{"compound": "BaSi7N10", "space_group": "Pc", "method": "DD-r2SCANH with spin-orbit coupling", "excess of the least direct gap over the band gap by DD-r2SCANH [eV]": 0.23}
{"compound": "layered RhLiO2", "method": "DD-r2SCANH with spin-orbit coupling", "excess of the least direct gap over the band gap by DD-r2SCANH [eV]": 0.03}
{"compound": "Na2SbF5", "space_group": "P1", "method": "DD-r2SCANH with spin-orbit coupling", "excess of the least direct gap over the band gap by DD-r2SCANH [eV]": 0.61}
{"compound": "PbF2", "space_group": "Fm-3m", "method": "DD-r2SCANH with spin-orbit coupling", "excess of the least direct gap over the band gap by DD-r2SCANH [eV]": 0.13}
{"compound": "ordered Sr0.25Ca0.75O", "space_group": "I4/mmm", "method": "DD-r2SCANH with spin-orbit coupling", "excess of the least direct gap over the band gap by DD-r2SCANH [eV]": 0.00}
{"compound": "TlOCl", "space_group": "Pmmn", "method": "DD-r2SCANH with spin-orbit coupling", "excess of the least direct gap over the band gap by DD-r2SCANH [eV]": 0.41}
{"compound": "malayaite (SnCaSiO5)", "method": "DD-r2SCANH with spin-orbit coupling", "excess of the least direct gap over the band gap by DD-r2SCANH [eV]": 0.12}
{"compound": "Ga2TiO5", "space_group": "Cmcm", "method": "DD-r2SCANH with spin-orbit coupling", "excess of the least direct gap over the band gap by DD-r2SCANH [eV]": 0.09}
{"compound": "o-P2O5", "method": "DD-r2SCANH", "excess of the least direct gap over the band gap by DD-r2SCANH [eV]": 0.00}
{"compound": "α-V2Zn2O7", "method": "DD-r2SCANH with spin-orbit coupling", "excess of the least direct gap over the band gap by DD-r2SCANH [eV]": 0.11}
{"compound": "ordered Hg0.5Cd0.5O", "space_group": "C2/m", "method": "DD-r2SCANH with spin-orbit coupling", "excess of the least direct gap over the band gap by DD-r2SCANH [eV]": 0.04}
{"compound": "InNaO2", "space_group": "I4_1/amd", "method": "DD-r2SCANH with spin-orbit coupling", "excess of the least direct gap over the band gap by DD-r2SCANH [eV]": 0.44}
{"compound": "Mo3N2S6", "space_group": "Amm2", "method": "DD-r2SCANH with spin-orbit coupling", "excess of the least direct gap over the band gap by DD-r2SCANH [eV]": 0.00}
{"compound": "ordered ZnTe0.2Se0.8", "space_group": "R3m", "method": "DD-r2SCANH with spin-orbit coupling", "excess of the least direct gap over the band gap by DD-r2SCANH [eV]": 0.00}
{"compound": "LuNaO2", "space_group": "C2/c", "method": "DD-r2SCANH with spin-orbit coupling", "excess of the least direct gap over the band gap by DD-r2SCANH [eV]": 0.00}
{"compound": "Al4B6O15", "space_group": "R3", "method": "DD-r2SCANH", "excess of the least direct gap over the band gap by DD-r2SCANH [eV]": 0.19}
{"compound": "RbYZnTe3", "space_group": "Cmcm", "method": "DD-r2SCANH with spin-orbit coupling", "excess of the least direct gap over the band gap by DD-r2SCANH [eV]": 0.03}
{"compound": "Zr(HPO3)2", "space_group": "P-3m1", "method": "DD-r2SCANH with spin-orbit coupling", "excess of the least direct gap over the band gap by DD-r2SCANH [eV]": 0.00}
{"compound": "CsYO2", "space_group": "P63/mmc", "method": "DD-r2SCANH with spin-orbit coupling", "excess of the least direct gap over the band gap by DD-r2SCANH [eV]": 0.29}
{"compound": "LuOI", "space_group": "P4/nmm", "method": "DD-r2SCANH with spin-orbit coupling", "excess of the least direct gap over the band gap by DD-r2SCANH [eV]": 0.27}
{"compound": "CaTiF6", "space_group": "R-3", "method": "DD-r2SCANH", "excess of the least direct gap over the band gap by DD-r2SCANH [eV]": 0.00}
{"compound": "Rb2B2As2O7", "space_group": "R-3m", "method": "DD-r2SCANH with spin-orbit coupling", "excess of the least direct gap over the band gap by DD-r2SCANH [eV]": 0.12}
{"compound": "MgTeF6", "space_group": "R-3", "method": "DD-r2SCANH with spin-orbit coupling", "excess of the least direct gap over the band gap by DD-r2SCANH [eV]": 0.02}
{"compound": "Al2YLaO6", "space_group": "Pmc2_1", "method": "DD-r2SCANH with spin-orbit coupling", "excess of the least direct gap over the band gap by DD-r2SCANH [eV]": 0.00}